First-principles data

| compound | space group | theory | result | measured |
|---|---|---|---|---|
| BiRaO2Br | Cmcm, no. 63 | r²SCAN+rVV10 | density 7.57 g/cm³; energy above competing phases -98 meV/atom; cohesive energy 4.41 eV/atom | - |
| Mn3PtC | P4/mmm | r2SCAN meta-GGA | density 9.74 g/cm³; energy above competing phases 129 meV/atom; cohesive energy 4.84 eV/atom; states at Fermi level 0.20 per eV per atom | - |
| MgF2·4H2O | P21/c, no. 14 | r²SCAN+D3 | density 1.76 g/cm³; energy above competing phases 33 meV/atom | - |
| BaTaO2N | Pmc21 | DFT (PBE) | density 8.35 g/cm³; energy above competing phases -40 meV/atom; cohesive energy 6.68 eV/atom | - |
| EuSiN2 | P21/c, no. 14 | r2SCAN meta-GGA | density 6.41 g/cm³; cohesive energy 5.49 eV/atom | - |
| Ga2U | P6/mmm, no. 191 | r2SCAN meta-GGA | density 9.82 g/cm³; cohesive energy 4.10 eV/atom; states at Fermi level 0.637 per eV per atom | density = 10.3 g/cm³ (AlB2 type, 298 K, X-ray density, X-ray diffraction) |
| MgCdBe2Te4 | I-4 | r2SCAN meta-GGA | density 4.94 g/cm³; energy above competing phases 30 meV/atom; cohesive energy 3.04 eV/atom | - |
| chromium(III) arsenate | P21/c, no. 14 | r²SCAN+U | density 5.54 g/cm³ | - |
| HfCoF6 | Fm-3m, no. 225 | r2SCAN meta-GGA | density 4.48 g/cm³; energy above competing phases 24 meV/atom; cohesive energy 5.41 eV/atom | - |
| MoCuRb2Cl6 | P-3m1, no. 164 | r²SCAN+U | density 3.43 g/cm³; energy above competing phases 14 meV/atom | - |
| MgFe2O4 | Imma | r2SCAN meta-GGA | density 4.57 g/cm³; cohesive energy 5.28 eV/atom | MgFe2O4 (magnesioferrite, Fd-3m): density = 4.487 g/cm³ |
| CsBaBi | F-43m | r²SCAN+rVV10 | density 4.92 g/cm³; energy above competing phases 166 meV/atom; cohesive energy 2.62 eV/atom | - |
| Co8Fe14Y7C | Fm-3m, no. 225 | r2SCAN meta-GGA | density 6.74 g/cm³; energy above competing phases 82 meV/atom; cohesive energy 4.74 eV/atom; states at Fermi level 0.61 per eV per atom | - |
| MnKO2 | Pmc21, no. 26 | r²SCAN+U | density 3.78 g/cm³ | - |
| NbRhO4 | Imma, no. 74 | r2SCAN meta-GGA | density 6.58 g/cm³; cohesive energy 5.92 eV/atom | - |
| manganese nickel nitride | P4/nmm, no. 129 | r²SCAN+rVV10 | density 6.84 g/cm³; cohesive energy 4.44 eV/atom; states at Fermi level 0.46 per eV per atom | - |